Simulation summary

surface reaction HCOOH_ads → COOH_ads + H_ads on Rh(111) with 6.0 × 10¹⁴ cm⁻² of preadsorbed CO, 1.01 nm² cell | rev-vdW-DF2 (remark: this method missed its lab check on clean surfaces' barriers; any barrier to entering the layer is left out) | transition-state energy referenced to the vapor-phase reactant -0.45 eV
wurtzite GaN (P63mc), Ni on Ga's site, charge 0, spin 3/2, about C3v symmetry, nucleus: Ga with 4 N at 1.95 Å, 5.51 Å from the atom with the most spin, mean of 3 alike | DFT-HSE06 (remark: the isotropic part lacks core polarization) | ⁶⁹Ga A-tensor eigenvalue of least magnitude -0.66 MHz | intermediate-magnitude principal value of the ⁶⁹Ga hyperfine tensor -0.99 MHz | largest-magnitude principal value of the ⁶⁹Ga hyperfine tensor -1.02 MHz
bare wurtzite ZnO(10-10), ordered monolayer of the thiol C18H38S (R-SH → RS* + H*, R = octadecyl, H* on a surface anion), 3.98 molecules per nm², 2 per cell | rev-vdW-DF2 (remark: not checked against measurements) | average reaction energy per adsorbate (uncoated surface and gas as reference, negative = favourable) -3.30 eV | monolayer formation energy per unit area from the uncoated surface and the gas (negative if favourable) -13.1 eV/nm²
bare Ru(0001), C atom (in C8H20N2Si; bonded to N and 3 C; C-N 1.48 Å, C-C 1.53 Å) of reacted SiH2(NHtBu)2 (split into C8H21N2Si (on Ru) and H (on Ru)), coverage 0.63 per nm² | PBEsol ΔSCF on r2SCAN+rVV10 geometries (remark: its lab check passed, but had no case like this; other products may be lower; a charge-transfer final state, so the main line may lie higher) | C 1s core-electron binding energy (CEBE) from E_F on a scale anchored to one measured line 286.03 eV
C_Ti defect at a depth of 4.5 Å in Si-terminated C49-TiSi2(021), axes a < c < b, C relaxes off the site | rev-vdW-DF2 (remark: this method missed its lab check on pure metals; the real surface would probably be partly covered by its own adatoms) | reaction energy for C substitution on the Ti site, consuming CH4(g) and producing 2 H2(g) and Ti(s) 5.51 eV
reaction MoO(acac)2(OH)* + H* → MoO(acac)2* + H2O* on Mo(110), acac: acetylacetonate | harmonic transition-state theory on RPBE//rev-vdW-DF2 (remark: only an estimate, as no saddle converged) | log10 of the forward rate constant in s⁻¹ at 200 °C, per site at unit coverages -1.3 | log10 of the forward rate constant in s⁻¹ at 300 °C, per site at unit coverages 1.4 | log10 of the forward rate constant in s⁻¹ at 400 °C, per site at unit coverages 3.2 | lg(k_rev/s⁻¹) at 300 °C, site-normalised, unit coverages 5.7
Zr-doped o-HfO2 (Pca2₁) at 75% of the cation sites, with the dopants layered in successive adjacent cation planes perpendicular to a, stress-free, Zr24Hf8O64 cell | DFT (LDA) (remark: not checked against measurements) | VRH bulk modulus 228 GPa | Hill average of the shear modulus, μ_H 113 GPa
amorphous HfO2 with 6.7 OH/nm², reaction O-H* + Hf(NMe2)4 → O-Hf(NMe2)3* + HNMe2 (Hf(NMe2)4 = tetrakis(dimethylamido)hafnium) at a full inhibitor layer of acetylacetone (enol) (bound by Hacac + OH* → C5H7O2* + H2O; 3.3 per nm²), 1.19 nm² cell | optB88-vdW//r2SCAN+rVV10 (remark: not checked against measurements; a surface atom is drawn up, over an unknown barrier; from a constrained structure, not a true saddle; one patch of a glass that a learned potential made; the top may be a constrained point on the way into the layer; the true top may be higher) | energy of the transition state with respect to the separated reactants 1.05 eV | transition-state energy relative to the adsorbed state 2.05 eV | ΔE_TS = E_TS(with inhibitor) − E_TS(without inhibitor), best site on each surface 3.06 eV